Relaxed structures from a DFT study of an O vacancy near the interface of SiO2 on the polar faces of Al0.25Ga0.75N

They can include metastable forms and reference structures, such as a clean host or a free molecule. Learned potentials proposed many of the starting structures, and made any amorphous part.

A reaction's end (Al20Ga59H8N75O73Si33), relaxed in r2SCAN:
268
Lattice="11.4786 0 0 -0.4415 11.4701 0 0.8757 -0.6175 24.9292" pbc="T T T"
N 2.274 8.857 0.414
N 8.46 7.203 0.514
N 4.597 11.076 0.592
N 9.371 4.174 0.676
N 6.21 4.905 0.725
N 3.264 5.732 0.715
N 0.126 6.464 0.692
N 5.395 7.942 0.686
N 1.854 0.425 0.837
N 1.008 3.411 0.836
N 10.737 9.584 0.829
N 7.761 10.335 0.834
N 10.348 1.148 0.923
N 7.197 1.92 0.853
N 4.111 2.712 0.937
Ga 7.997 5.42 1.246
Ga 1.89 7.053 1.245
Ga 10.268 7.734 1.229
Ga 4.063 9.31 1.206
Ga 6.771 0.102 1.343
Ga 3.717 0.866 1.3
Ga 11.126 4.716 1.325
Ga 7.186 8.534 1.317
Al 1.036 10.079 1.267
Al 0.571 1.671 1.44
Ga 8.986 2.41 1.395
Ga 2.761 3.99 1.418
Al 4.992 6.184 1.368
Al 9.463 10.87 1.428
Ga 5.884 3.188 1.488
N 8.01 5.476 3.235
N 1.952 7.044 3.241
N 10.254 7.751 3.208
N 4.085 9.252 3.214
N 1.084 10.012 3.188
N 6.755 0.118 3.293
N 3.705 0.884 3.275
N 0.61 1.673 3.307
N 8.952 2.435 3.339
N 11.149 4.719 3.274
N 4.985 6.245 3.271
N 7.134 8.514 3.26
N 9.424 10.822 3.302
N 5.888 3.234 3.402
N 2.788 4.026 3.352
Ga 1.931 0.357 3.869
Ga 10.305 1.156 3.912
Ga 4.102 2.684 3.938
Ga 1.011 3.467 3.934
Ga 9.37 4.241 3.914
Al 6.297 5.005 3.917
Al 3.241 5.78 3.899
Ga 0.147 6.511 3.862
Ga 8.492 7.25 3.883
Al 5.4 8.015 3.863
Al 2.363 8.789 3.873
Ga 10.765 9.531 3.854
Ga 7.639 10.304 3.91
Ga 4.553 11.048 3.906
Ga 7.188 1.904 3.961
N 1.925 0.379 5.819
N 10.303 1.158 5.846
N 6.306 5.012 5.814
N 3.216 5.799 5.807
N 0.175 6.492 5.839
N 8.504 7.281 5.836
N 5.395 8.064 5.777
N 2.39 8.778 5.806
N 10.76 9.552 5.805
N 7.173 1.879 5.898
N 4.099 2.69 5.879
N 0.981 3.489 5.868
N 9.425 4.257 5.863
N 7.601 10.349 5.865
N 4.582 11.044 5.875
Ga 8.964 2.442 6.445
Al 11.167 4.742 6.443
Al 1.914 7.026 6.422
Ga 10.285 7.775 6.439
Ga 1.044 10.069 6.446
Ga 9.411 10.827 6.421
Al 6.745 0.128 6.479
Ga 3.693 0.881 6.469
Ga 0.6 1.669 6.452
Ga 5.882 3.229 6.49
Ga 2.769 4.003 6.452
Ga 8.06 5.502 6.515
Ga 4.995 6.286 6.506
Ga 7.159 8.543 6.489
Al 4.127 9.294 6.452
N 11.171 4.726 8.327
N 1.923 7.018 8.332
N 6.739 0.155 8.376
N 3.675 0.935 8.426
N 0.641 1.641 8.396
N 8.967 2.438 8.365
N 5.856 3.277 8.448
N 2.809 3.975 8.391
N 10.258 7.803 8.384
N 4.17 9.276 8.372
N 1.054 10.141 8.425
N 9.416 10.828 8.353
N 8.018 5.487 8.47
N 5.051 6.294 8.506
N 7.125 8.524 8.453
Al 4.11 2.726 8.947
Ga 0.11 6.516 8.944
Ga 2.383 8.809 8.932
Al 1.954 0.437 8.998
Ga 10.301 1.157 8.952
Ga 7.2 1.956 9.02
Ga 1.025 3.46 9.02
Ga 9.407 4.218 9.016
Ga 3.268 5.741 9.049
Ga 10.729 9.576 9.009
Ga 7.641 10.33 8.983
Ga 8.5 7.28 9.104
Ga 4.55 11.081 9.051
Al 6.306 5 9.152
Al 5.42 8.056 9.165
N 4.08 2.774 10.79
N 1.987 0.457 10.946
N 10.314 1.183 10.855
N 9.431 4.165 10.927
N 0.149 6.554 10.867
N 2.35 8.774 10.904
N 7.683 10.345 10.891
N 7.262 1.966 10.968
N 0.999 3.398 10.962
N 3.202 5.8 11.041
N 8.529 7.282 11.047
N 10.758 9.616 10.993
N 6.299 4.983 11.131
N 5.361 8.126 11.148
N 4.524 11.05 11.051
Al 1.864 7.024 11.22
Ga 1.072 10.125 11.319
Ga 6.79 0.161 11.521
Ga 3.811 1.041 11.508
Al 0.568 1.634 11.506
Al 9.029 2.427 11.549
Ga 11.189 4.74 11.532
Ga 9.417 10.902 11.504
Ga 5.824 3.122 11.589
Ga 2.75 3.959 11.659
Ga 8.155 5.453 11.685
Ga 10.312 7.791 11.741
Ga 7.231 8.601 11.688
Al 3.97 9.345 11.776
Ga 4.976 6.292 11.85
O 5.123 1.986 13.026
O 11.833 1.129 13.147
O 9.374 2.218 13.235
H 2.808 3.856 13.179
H 10.544 7.938 13.248
O 7.07 0.002 13.276
O 11.36 5.219 13.272
O 3.064 9.463 13.327
O 8.675 5.272 13.404
O 7.66 9.005 13.431
O 9.257 11.119 13.573
O 4.942 6.313 13.688
Si 10.408 1.184 13.901
Si 7.695 10.512 13.988
Si 10.064 5.27 14.224
Si 5.262 2.224 14.653
O 6.43 3.365 14.848
Si 2.831 9.255 14.939
H 5.247 9.862 14.904
O 3.79 2.729 15.107
Si 4.268 6.443 15.155
O 10.023 6.575 15.225
O 10.205 4.031 15.258
O 3.079 5.309 15.262
O 3.639 7.925 15.339
O 5.71 0.957 15.528
O 10.721 1.487 15.452
O 7.354 10.735 15.549
O 1.351 8.996 15.611
O 3.202 10.702 15.602
O 1.224 3.311 15.661
Si 2.773 3.795 15.781
Si 5.714 10.893 15.827
Si 11.148 2.975 16.005
O 7.801 5.407 16.001
Si 7.19 3.897 16.185
Si 8.902 6.564 16.379
H 2.727 10.933 16.41
O 5.25 6.336 16.467
O 8.384 8.099 16.644
O 8.246 2.827 16.791
O 10.625 9.51 16.785
Si 0.691 9.123 17.092
O 3.108 3.758 17.337
O 6.059 4.039 17.345
O 5.339 10.528 17.362
Si 9.189 9.231 17.494
O 10.735 2.986 17.584
Si 5.7 5.548 17.826
O 9.524 6.103 17.809
O 8.378 10.583 17.853
O 0.844 7.767 17.994
O 1.412 10.338 17.976
Si 9.196 2.83 18.122
Si 3.158 4.502 18.745
O 7.006 6.096 18.66
O 4.455 0.767 18.933
O 1.842 5.422 18.921
O 4.458 5.469 18.853
Si 5.043 10.97 18.891
O 9.045 1.47 18.966
Si 8.544 5.644 19.02
O 9.592 8.692 18.974
O 8.723 4.033 19.113
Si 8.456 -0.012 19.179
Si 1.382 6.924 19.288
O 6.884 0.045 19.469
Si 1.217 10.911 19.517
O 2.067 0.99 19.742
O 4.487 9.664 19.713
O 3.29 3.267 19.757
Si 3.538 1.687 19.935
O 2.681 7.686 19.878
O 11.155 10.677 19.896
Si 9.918 9.697 20.212
O 9.028 6.331 20.398
O 11.688 6.716 20.409
O 8.684 10.705 20.461
Si 3.286 9.005 20.598
O 2.095 10.099 20.601
Si 10.288 7.021 21.145
O 4.296 1.715 21.359
O 10.201 8.626 21.369
O 5.706 -0.339 22.115
O 3.606 8.593 22.146
Si 5.211 1.121 22.532
O 10.159 6.437 22.686
O 5.3 4.15 23.242
O 1.513 7.339 23.236
O 6.124 8.637 23.163
O 6.429 1.923 23.254
O 11.481 4.238 23.282
O 2.719 4.736 23.333
O 10.154 1.908 23.385
O 8.75 4.089 23.362
O 7.398 6.261 23.404
O 1.516 0.891 23.477
O 4.68 6.597 23.524
O 8.72 8.345 23.54
Si 2.684 8.394 23.487
O 8.177 -0.549 23.573
O 2.05 9.902 23.587
Ga 5.996 10.37 23.551
O 10.317 10.359 23.603
O 4.092 0.739 23.718
Ga 6.988 3.691 23.69
Ga 1.143 5.591 23.661
Si 8.945 6.765 23.709
Si 10.181 3.458 23.785
Si 4.175 5.078 23.842
Si 6.139 7.235 23.837
Ga 11.257 0.601 23.871
Si 2.705 -0.024 24.004
Si 8.844 9.87 23.989
H 1.913 2.789 24.74
H 11.553 9.052 24.736
H 8.046 1.268 24.756
H 5.053 2.133 24.85

A reaction's end (Al20Ga59H8N75O73Si33), relaxed in r2SCAN:
268
Lattice="11.4786 0 0 -0.4415 11.4701 0 0.8757 -0.6175 24.9292" pbc="T T T"
N 8.488 7.192 0.499
N 2.289 8.854 0.453
N 4.617 11.075 0.595
N 9.392 4.171 0.684
N 6.231 4.911 0.743
N 3.287 5.736 0.719
N 0.149 6.46 0.705
N 5.418 7.95 0.682
N 1.024 3.412 0.848
N 10.746 9.578 0.849
N 7.78 10.34 0.844
N 1.872 0.431 0.871
N 10.367 1.147 0.928
N 7.214 1.919 0.866
N 4.121 2.713 0.95
Ga 10.284 7.727 1.236
Ga 4.085 9.311 1.218
Ga 3.735 0.865 1.31
Ga 11.143 4.715 1.338
Ga 8.021 5.421 1.253
Ga 1.909 7.045 1.267
Ga 7.213 8.531 1.306
Al 1.042 10.083 1.286
Ga 6.789 0.1 1.351
Ga 9.004 2.406 1.4
Ga 2.776 3.994 1.425
Al 5.011 6.192 1.374
Al 9.479 10.871 1.438
Al 0.585 1.674 1.457
Ga 5.899 3.187 1.495
N 8.022 5.468 3.241
N 10.265 7.741 3.217
N 4.094 9.245 3.222
N 1.091 10.004 3.203
N 6.763 0.108 3.3
N 3.715 0.875 3.286
N 0.617 1.666 3.322
N 8.962 2.426 3.345
N 11.159 4.711 3.284
N 4.995 6.24 3.277
N 1.962 7.035 3.257
N 7.147 8.504 3.256
N 9.435 10.814 3.312
N 5.896 3.228 3.408
N 2.796 4.021 3.36
Ga 1.938 0.348 3.877
Ga 10.312 1.147 3.923
Ga 4.109 2.677 3.942
Ga 1.02 3.459 3.945
Ga 9.38 4.231 3.921
Al 6.306 4.997 3.919
Al 3.25 5.772 3.91
Ga 0.156 6.501 3.875
Ga 8.502 7.242 3.888
Al 5.412 8.009 3.867
Al 2.37 8.781 3.883
Ga 10.773 9.522 3.865
Ga 7.649 10.293 3.91
Ga 4.561 11.04 3.915
Ga 7.197 1.896 3.961
N 1.923 0.36 5.826
N 6.308 4.996 5.816
N 3.216 5.784 5.816
N 8.506 7.267 5.841
N 5.397 8.049 5.781
N 2.39 8.763 5.814
N 10.764 9.535 5.817
N 10.303 1.139 5.857
N 7.174 1.863 5.896
N 4.098 2.677 5.883
N 0.982 3.471 5.876
N 9.43 4.24 5.869
N 0.178 6.474 5.853
N 7.605 10.331 5.865
N 4.583 11.028 5.883
Ga 8.962 2.425 6.446
Al 1.916 7.013 6.434
Ga 10.287 7.758 6.446
Ga 9.41 10.807 6.429
Al 6.75 0.112 6.475
Ga 3.687 0.867 6.47
Ga 0.601 1.65 6.46
Ga 5.882 3.21 6.488
Ga 2.766 3.987 6.459
Al 11.17 4.721 6.455
Ga 8.064 5.485 6.512
Ga 4.995 6.269 6.507
Ga 7.16 8.528 6.491
Al 4.124 9.277 6.457
Ga 1.047 10.052 6.462
N 11.17 4.695 8.342
N 1.919 7.003 8.345
N 6.744 0.133 8.368
N 3.657 0.917 8.422
N 0.63 1.607 8.402
N 8.954 2.413 8.364
N 5.848 3.249 8.444
N 2.793 3.95 8.398
N 10.255 7.78 8.39
N 4.157 9.253 8.376
N 1.052 10.117 8.447
N 9.408 10.798 8.364
N 8.016 5.462 8.465
N 5.043 6.267 8.502
N 7.117 8.502 8.456
Ga 10.287 1.134 8.947
Al 4.098 2.703 8.943
Ga 0.107 6.492 8.947
Al 1.944 0.415 9.024
Ga 7.19 1.929 9.024
Ga 1.015 3.415 9.039
Ga 9.399 4.187 9.016
Ga 2.378 8.788 8.966
Ga 10.728 9.55 9.021
Ga 7.63 10.305 8.991
Ga 4.545 11.071 9.023
Al 6.302 4.971 9.135
Ga 3.257 5.714 9.052
Ga 8.495 7.255 9.097
Al 5.408 8.028 9.158
N 10.271 1.148 10.847
N 4.06 2.75 10.78
N 9.418 4.117 10.927
N 0.141 6.522 10.869
N 7.663 10.308 10.913
N 1.968 0.433 10.981
N 7.238 1.933 10.979
N 0.972 3.32 10.988
N 3.182 5.758 11.04
N 8.519 7.249 11.037
N 2.343 8.749 10.965
N 10.748 9.585 11.013
N 4.524 11.054 10.982
N 6.299 4.947 11.097
N 5.338 8.091 11.131
Al 1.855 6.99 11.241
Ga 1.061 10.105 11.373
Ga 6.769 0.133 11.529
Ga 3.806 1.015 11.518
Ga 11.183 4.694 11.504
Ga 9.395 10.864 11.483
Al 0.508 1.551 11.564
Al 9 2.384 11.562
Ga 5.798 3.1 11.575
Ga 2.728 3.913 11.664
Ga 8.144 5.418 11.664
Ga 10.298 7.752 11.74
Ga 7.202 8.546 11.675
Al 3.998 9.381 11.742
Ga 4.969 6.239 11.815
O 5.053 1.961 13.011
O 11.623 0.818 13.121
O 9.285 2.085 13.246
H 2.776 3.807 13.183
O 11.399 5.147 13.24
H 10.511 7.897 13.25
O 6.837 -0.148 13.292
O 3.239 9.771 13.308
O 8.698 5.239 13.371
O 7.483 8.867 13.449
O 5.014 6.03 13.637
O 8.97 11.009 13.855
Si 10.243 1.01 13.973
Si 7.395 10.345 14.078
Si 10.095 5.204 14.174
Si 5.182 2.191 14.638
O 6.423 3.257 14.819
O 3.623 7.812 14.938
Si 3.375 9.409 14.916
Si 4.28 6.349 15.043
O 3.753 2.765 15.116
O 10.179 3.942 15.174
O 10.122 6.495 15.176
O 3.048 5.293 15.274
O 5.409 0.847 15.487
O 10.694 1.428 15.465
O 1.198 3.273 15.629
O 6.69 10.303 15.55
Si 2.725 3.794 15.809
O 2.012 9.585 15.846
Si 5.116 10.729 15.833
O 7.823 5.442 15.937
Si 11.127 2.928 15.966
Si 7.191 3.921 16.099
Si 8.991 6.567 16.312
O 5.24 6.396 16.38
O 8.672 8.16 16.538
O 10.976 9.574 16.61
O 8.238 2.858 16.717
Si 1.038 9.393 17.146
O 6.035 4.084 17.234
Si 9.529 9.304 17.33
O 3.009 3.776 17.38
O 4.754 10.498 17.394
O 10.723 3.017 17.542
O 8.624 10.637 17.566
Si 5.703 5.59 17.727
O 9.553 6.084 17.755
O 1.16 7.945 17.927
Si 9.178 2.849 18.05
O 1.418 10.551 18.245
O 7.018 6.114 18.572
O 9.012 1.466 18.828
Si 3.159 4.583 18.751
O 4.474 5.54 18.765
O 9.959 8.862 18.832
Si 5.366 -0.454 18.91
Si 8.492 -0.053 18.894
O 1.884 5.55 18.956
Si 8.556 5.642 18.953
O 6.906 -0.048 19.068
O 4.488 0.898 19.131
O 8.686 4.03 19.055
Si 1.455 7.074 19.284
Si 1.657 -0.397 19.777
O 3.349 3.405 19.823
H 6.6 7.732 19.838
O 4.477 9.772 19.875
O 2.092 1.144 20.01
O 2.705 7.785 20.027
Si 3.567 1.834 20.098
O 7.13 8.499 20.071
Si 9.946 9.786 20.173
O 8.65 10.73 20.231
O 11.167 10.844 20.206
O 9.058 6.318 20.319
O 11.674 6.901 20.314
H 6.585 9.018 20.67
Si 3.279 9.111 20.747
O 2.108 10.216 20.819
Si 10.261 7.088 21.077
O 10.051 8.673 21.32
O 4.337 1.891 21.517
O 5.821 -0.247 22.089
O 3.651 8.688 22.279
Si 5.259 1.161 22.597
O 10.161 6.471 22.615
O 6.16 8.656 23.15
O 5.345 4.189 23.234
O 1.55 7.328 23.248
O 11.495 4.261 23.289
O 2.752 4.729 23.34
O 6.447 1.946 23.381
O 10.188 1.918 23.389
O 8.781 4.112 23.376
O 7.415 6.271 23.394
O 1.556 0.902 23.502
O 4.697 6.619 23.532
O 8.208 -0.546 23.573
O 8.741 8.344 23.573
Si 2.686 8.399 23.567
Ga 6.019 10.391 23.552
O 10.346 10.36 23.614
O 4.144 0.635 23.738
Ga 7.019 3.731 23.724
Ga 1.179 5.586 23.675
Si 8.974 6.761 23.683
O 1.98 9.877 23.686
Si 10.207 3.466 23.794
Si 4.205 5.092 23.844
Si 6.163 7.252 23.832
Ga 11.287 0.604 23.871
Si 2.716 -0.043 24.039
Si 8.871 9.873 23.998
H 8.053 1.273 24.769
H 1.926 2.783 24.752
H 11.567 9.054 24.757
H 5.089 2.14 24.865

A reaction's end (Al20Ga59H8N75O73Si33), relaxed in r2SCAN:
268
Lattice="11.4786 0 0 -0.4415 11.4701 0 0.8757 -0.6175 24.9292" pbc="T T T"
N 2.29 8.858 0.412
N 8.478 7.202 0.505
N 4.614 11.082 0.592
N 9.39 4.176 0.678
N 6.228 4.91 0.727
N 3.281 5.736 0.717
N 0.143 6.467 0.696
N 5.412 7.948 0.684
N 1.874 0.431 0.836
N 1.026 3.415 0.837
N 10.754 9.589 0.829
N 7.779 10.339 0.837
N 10.365 1.15 0.922
N 7.215 1.924 0.855
N 4.129 2.716 0.938
Ga 8.015 5.423 1.246
Ga 1.908 7.058 1.246
Ga 10.285 7.738 1.228
Ga 4.08 9.315 1.203
Ga 6.788 0.106 1.343
Ga 3.735 0.871 1.301
Ga 11.144 4.72 1.327
Ga 7.205 8.536 1.312
Al 1.054 10.083 1.264
Al 0.589 1.675 1.438
Ga 9.005 2.412 1.396
Ga 2.779 3.994 1.419
Al 5.01 6.19 1.368
Al 9.481 10.874 1.429
Ga 5.903 3.193 1.489
N 8.031 5.481 3.236
N 1.971 7.049 3.242
N 10.274 7.756 3.208
N 4.105 9.257 3.213
N 1.104 10.017 3.187
N 6.775 0.122 3.294
N 3.725 0.888 3.276
N 0.63 1.677 3.305
N 8.973 2.439 3.341
N 11.169 4.724 3.276
N 5.005 6.25 3.271
N 7.156 8.518 3.258
N 9.445 10.826 3.303
N 5.909 3.239 3.403
N 2.808 4.031 3.353
Ga 1.951 0.362 3.868
Ga 10.327 1.159 3.914
Ga 4.122 2.688 3.938
Ga 1.031 3.471 3.934
Ga 9.391 4.246 3.915
Al 6.317 5.011 3.916
Al 3.261 5.786 3.899
Ga 0.167 6.517 3.863
Ga 8.513 7.255 3.885
Al 5.421 8.021 3.862
Al 2.384 8.794 3.873
Ga 10.786 9.535 3.855
Ga 7.66 10.308 3.911
Ga 4.574 11.053 3.906
Ga 7.21 1.908 3.96
N 1.947 0.384 5.817
N 10.328 1.161 5.85
N 6.329 5.02 5.813
N 3.238 5.806 5.806
N 0.197 6.498 5.841
N 8.527 7.288 5.84
N 5.419 8.07 5.777
N 2.413 8.783 5.806
N 10.784 9.556 5.807
N 7.197 1.883 5.899
N 4.121 2.695 5.879
N 1.002 3.493 5.868
N 9.447 4.263 5.865
N 7.626 10.353 5.869
N 4.606 11.049 5.875
Ga 8.989 2.446 6.444
Ga 2.79 4.009 6.447
Al 11.19 4.748 6.443
Al 1.935 7.032 6.422
Ga 10.309 7.782 6.446
Ga 1.068 10.074 6.447
Ga 9.437 10.83 6.427
Al 6.769 0.133 6.48
Ga 3.714 0.884 6.469
Ga 0.626 1.673 6.455
Ga 5.905 3.235 6.484
Ga 8.083 5.509 6.515
Ga 5.016 6.294 6.505
Ga 7.182 8.548 6.493
Al 4.15 9.3 6.452
N 11.195 4.733 8.328
N 1.944 7.023 8.333
N 6.767 0.161 8.378
N 3.699 0.937 8.425
N 0.671 1.644 8.4
N 8.995 2.443 8.364
N 5.879 3.285 8.441
N 2.831 3.982 8.386
N 10.284 7.811 8.395
N 4.195 9.284 8.372
N 1.083 10.147 8.422
N 9.449 10.83 8.363
N 8.041 5.496 8.472
N 5.073 6.304 8.506
N 7.148 8.53 8.461
Al 4.133 2.731 8.935
Ga 2.407 8.817 8.933
Al 1.981 0.436 9.012
Ga 10.331 1.164 8.954
Ga 7.225 1.967 9.011
Ga 1.049 3.466 9.018
Ga 9.431 4.225 9.013
Ga 3.29 5.746 9.044
Ga 0.134 6.521 8.951
Ga 10.771 9.582 9.025
Ga 7.67 10.336 8.983
Al 6.327 5.008 9.145
Ga 8.525 7.289 9.111
Ga 4.575 11.087 9.053
Al 5.44 8.066 9.171
N 4.102 2.782 10.772
N 10.346 1.192 10.859
N 9.452 4.173 10.922
N 0.176 6.556 10.88
N 2.384 8.773 10.896
N 7.718 10.352 10.895
N 2.02 0.458 10.962
N 7.284 1.983 10.96
N 1.021 3.407 10.961
N 3.225 5.801 11.038
N 10.81 9.621 11.014
N 6.315 4.991 11.123
N 8.552 7.291 11.061
N 4.557 11.061 11.053
Al 1.893 7.03 11.215
N 5.38 8.141 11.166
Ga 1.131 10.125 11.396
Ga 6.821 0.175 11.507
Ga 3.841 1.055 11.523
Al 0.602 1.642 11.512
Al 9.054 2.436 11.547
Ga 11.209 4.742 11.537
Ga 9.461 10.907 11.49
Ga 5.838 3.129 11.566
Ga 2.776 3.96 11.649
Ga 8.169 5.453 11.678
Ga 7.254 8.614 11.688
Ga 4.992 6.296 11.845
Ga 10.345 7.796 11.752
Al 3.977 9.372 11.79
O 5.078 1.958 12.998
O 11.878 1.166 13.164
O 9.415 2.232 13.23
H 2.839 3.834 13.166
O 7.174 0.124 13.257
O 11.325 5.198 13.285
H 10.549 7.935 13.264
O 2.96 9.576 13.293
O 8.635 5.218 13.406
O 7.635 9.062 13.45
O 9.318 11.126 13.572
O 4.962 6.305 13.688
Si 10.447 1.202 13.901
Si 7.748 10.589 13.966
Si 10.024 5.239 14.229
Si 5.194 2.12 14.633
H 5.955 8.914 14.682
O 6.377 3.23 14.886
Si 2.85 9.268 14.931
O 5.264 9.561 14.888
O 3.726 2.591 15.126
Si 4.183 6.381 15.111
O 3.099 5.162 15.207
O 9.956 6.559 15.209
O 3.331 7.745 15.183
O 10.172 4.023 15.288
O 5.531 0.747 15.401
O 10.694 1.474 15.467
O 7.382 10.784 15.536
O 1.331 9.203 15.597
O 1.183 3.267 15.694
H 3.312 10.427 15.685
Si 2.745 3.694 15.796
Si 5.761 10.816 15.839
Si 11.105 2.958 16.037
O 7.733 5.387 15.98
Si 7.124 3.873 16.187
O 5.158 6.388 16.445
Si 8.845 6.545 16.37
O 8.352 8.092 16.652
O 8.176 2.818 16.822
O 10.579 9.55 16.756
Si 0.667 9.222 17.074
O 5.969 4.065 17.309
O 3.082 3.716 17.351
O 5.307 10.54 17.358
Si 9.169 9.235 17.491
O 10.674 2.974 17.61
Si 5.627 5.577 17.794
O 9.463 6.073 17.795
O 0.832 7.813 17.916
O 8.306 10.555 17.863
O 1.314 10.389 18.048
Si 9.135 2.821 18.148
O 6.946 6.103 18.627
Si 3.103 4.511 18.735
O 4.396 5.491 18.83
O 4.409 0.807 18.926
O 1.791 5.448 18.857
Si 4.976 10.997 18.884
O 8.993 1.453 18.979
Si 8.478 5.64 19.012
O 9.619 8.72 18.966
O 8.651 4.028 19.131
Si 8.394 -0.028 19.186
Si 1.331 6.958 19.218
O 6.822 0.057 19.463
Si 1.158 10.947 19.58
O 4.415 9.691 19.693
O 2.041 1.016 19.822
O 3.239 3.303 19.782
O 2.622 7.705 19.849
Si 3.51 1.721 19.955
O 11.097 10.747 19.998
Si 9.883 9.717 20.229
O 11.627 6.743 20.331
O 8.966 6.349 20.377
O 8.608 10.677 20.464
Si 3.229 9.013 20.587
O 2.039 10.104 20.642
Si 10.245 7.028 21.11
O 4.32 1.749 21.353
O 10.153 8.627 21.37
O 5.713 -0.326 22.113
O 3.593 8.578 22.12
Si 5.223 1.138 22.526
O 10.142 6.43 22.648
O 5.313 4.155 23.245
O 1.512 7.346 23.242
O 6.122 8.644 23.161
O 6.447 1.931 23.251
O 11.491 4.25 23.282
O 2.732 4.74 23.336
O 10.171 1.913 23.386
O 8.765 4.095 23.368
O 7.402 6.263 23.4
O 1.529 0.892 23.478
O 4.688 6.603 23.525
Si 2.693 8.393 23.479
Ga 6.007 10.379 23.547
O 8.189 -0.549 23.573
O 8.723 8.343 23.551
O 2.076 9.907 23.59
O 10.328 10.359 23.6
O 4.103 0.758 23.711
Ga 7.003 3.698 23.692
Ga 1.159 5.595 23.665
Si 8.953 6.76 23.698
Si 10.197 3.463 23.787
Si 4.188 5.083 23.844
Si 6.148 7.242 23.835
Ga 11.271 0.601 23.868
Si 2.724 -0.017 24.003
Si 8.857 9.87 23.991
H 1.931 2.794 24.74
H 11.57 9.055 24.736
H 8.064 1.273 24.758
H 5.07 2.136 24.85
